Simulation summary

With r2SCAN meta-GGA, we obtain for ordered Mg$_{0.5}$Cd$_{0.5}$ in P4/mmm, no. 123 a calculated density of 5.40 g/cm3, an E$_{coh}$ of 1.48 eV/atom and a DOS at E$_F$ of 0.31 per eV per atom.
With r2SCAN meta-GGA, we obtain for NiCuSn$_2$ in P6$_3$/mmc, no. 194 a calculated density of 8.29 g/cm3, a decomposition energy (negative if stable) of 7 meV/atom, an E$_{coh}$ of 3.87 eV/atom and a DOS at E$_F$ of 0.35 per eV per atom.
Calculations on TbSb in Fm-3m with r2SCAN meta-GGA yield a calculated density of 7.77 g/cm3 and a DOS at E$_F$ of 0.113 per eV per atom.
Calculations on PbSb2O6-type calcium metaantimonate in P$\bar{3}$1m, no. 162 with r2SCAN+rVV10 yield a calculated density of 5.30 g/cm3, a decomposition energy (negative if stable) of -65 meV/atom and an E$_{coh}$ of 4.90 eV/atom.
With r2SCAN meta-GGA, we obtain for Na$_2$MgTiS$_4$ in Pc, no. 7 a calculated density of 2.03 g/cm3, a decomposition energy (negative if stable) of 56 meV/atom and an E$_{coh}$ of 4.04 eV/atom.
Calculations on scheelite-type SrZnF$_4$ with r2SCAN meta-GGA yield a calculated density of 4.41 g/cm3, a decomposition energy (negative if stable) of 17 meV/atom and an E$_{coh}$ of 4.53 eV/atom.
Calculations on CsY$_3$Zn$_4$Te$_2$ in P$\bar{3}$m1, no. 164 with r2SCAN meta-GGA yield a calculated density of 5.51 g/cm3, a decomposition energy (negative if stable) of 24 meV/atom, an E$_{coh}$ of 3.26 eV/atom and a DOS at E$_F$ of 0.26 per eV per atom.
Calculations on RuIrP in F$\bar{4}$3m, no. 216 with DFT (PBEsol) yield a calculated density of 12.88 g/cm3 and a DOS at E$_F$ of 0.83 per eV per atom.
Experimentally, KSbS2 (C2/c) has a density of 3.26 g/cm³ (monoclinic, X-ray density). With r2SCAN meta-GGA, we obtain for KSbS2 in C2/c a calculated density of 3.13 g/cm3, a decomposition energy (negative if stable) of -30 meV/atom and an E$_{coh}$ of 3.20 eV/atom.
Calculations on Na$_2$PdAs$_2$ in Cmcm, no. 63 with r2SCAN+rVV10 yield a calculated density of 4.50 g/cm3, a decomposition energy (negative if stable) of 32 meV/atom and an E$_{coh}$ of 3.07 eV/atom.
With r2SCAN+rVV10, we obtain for Rb$_2$PtP$_2$ in Cmcm, no. 63 a calculated density of 5.40 g/cm3, a decomposition energy (negative if stable) of 248 meV/atom, an E$_{coh}$ of 3.35 eV/atom and a DOS at E$_F$ of 0.69 per eV per atom.
When InTe (tetragonal, I4/mcm) is measured, the density is 6.29 g/cm³. With r2SCAN+rVV10, we obtain for InTe (indium monotelluride) in C2/m, no. 12 a calculated density of 5.68 g/cm3, a decomposition energy (negative if stable) of 6 meV/atom and an E$_{coh}$ of 3.01 eV/atom.
Calculations on Mg$_2$SbO$_3$(OH)$_3$ in Cm, no. 8 with r2SCAN+rVV10 yield a calculated density of 3.93 g/cm3 and an E$_{coh}$ of 4.48 eV/atom.
Calculations on SrGaSbO in P3m1, no. 156 with r2SCAN meta-GGA yield a calculated density of 5.18 g/cm3 and an E$_{coh}$ of 4.13 eV/atom.
Calculations on Ta3Sb in Pm-3n with r2SCAN+rVV10 yield a calculated density of 15.22 g/cm3, a decomposition energy (negative if stable) of -19 meV/atom, an E$_{coh}$ of 7.14 eV/atom and a DOS at E$_F$ of 0.29 per eV per atom.
Calculations on Ti$_7$Fe$_{16}$AlSi$_8$ in Fm$\bar{3}$m, no. 225 with r2SCAN meta-GGA yield a calculated density of 6.87 g/cm3, a decomposition energy (negative if stable) of 11 meV/atom, an E$_{coh}$ of 5.12 eV/atom and a DOS at E$_F$ of 0.33 per eV per atom.
With DFT (PBE), we obtain for Sc$_4$RuCu in I422, no. 97 a calculated density of 4.77 g/cm3, a decomposition energy (negative if stable) of 53 meV/atom, an E$_{coh}$ of 4.75 eV/atom and a DOS at E$_F$ of 1.53 per eV per atom.
With r2SCAN meta-GGA, we obtain for CaPd2B2C in I4/mmm a calculated density of 6.20 g/cm3, an E$_{coh}$ of 5.51 eV/atom and a DOS at E$_F$ of 0.199 per eV per atom.
When LiF (Fm-3m) is measured, the density is 2.63 g/cm³ (theoretical density) and the cohesive energy is 203.8 kcal/mol. With r2SCAN meta-GGA, we obtain for wurtzite LiF in P63mc a calculated density of 2.19 g/cm3, a decomposition energy (negative if stable) of 32 meV/atom and an E$_{coh}$ of 4.37 eV/atom.
Calculations on TaO$_2$I in Cmcm, no. 63 with r2SCAN+rVV10 yield a calculated density of 7.41 g/cm3, a decomposition energy (negative if stable) of -22 meV/atom and an E$_{coh}$ of 6.25 eV/atom.
With r2SCAN meta-GGA, we obtain for LiY$_2$AgS$_4$ in P2/m, no. 10 a calculated density of 4.15 g/cm3, a decomposition energy (negative if stable) of 20 meV/atom and an E$_{coh}$ of 4.88 eV/atom.
With r2SCAN+D4, we obtain for Al2CF2 in I-4m2 a calculated density of 2.84 g/cm3 and a decomposition energy (negative if stable) of 224 meV/atom.
Calculations on Ac2BiPo in P4/mmm with r2SCAN meta-GGA yield a calculated density of 8.91 g/cm3, a decomposition energy (negative if stable) of 12 meV/atom, an E$_{coh}$ of 4.27 eV/atom and a DOS at E$_F$ of 0.41 per eV per atom.
Calculations on Pt$_3$Pb$_2$Se$_2$ in Pmmn, no. 59 with r2SCAN+rVV10 yield a calculated density of 12.34 g/cm3, a decomposition energy (negative if stable) of -1 meV/atom, an E$_{coh}$ of 4.68 eV/atom and a DOS at E$_F$ of 0.20 per eV per atom.